Computed values

* molybdenite (molybdenum disulfide) in P63/mmc, Se_{S}-Va_{S} pair, polytype 2H, measured unit-cell dimensions, charge q = 0: r2SCAN (remark: such values missed their lab check, which had only other elements) initial-state ΔBE(Mo 3d) vs. defect-free crystal (single atom at r = 3.7 Å from defect center) -0.09 eV, initial-state contribution to the S 2p XPS binding-energy shift from the pristine crystal, averaged over 2 atoms 4.1 Å from the defect centre 0.01 eV, sulfur 2p initial-state chemical shift in binding energy, referenced to the perfect lattice and averaged over the 2 atoms in the lower-valued of 2 distinct sets lying 4.2 Å from the centre of the defect 0.00 eV, S 2p BE(defective) − BE(pristine), initial state only, single atom, higher-valued of 2 kinds of site at 4.2 Å from the defect centre 0.07 eV, initial-state ΔBE(S 2p) vs. defect-free crystal (single atom at r = 4.6 Å from defect center) 0.01 eV, initial-state ΔBE(S 2p) vs. defect-free crystal (single atom at r = 4.8 Å from defect center) -0.01 eV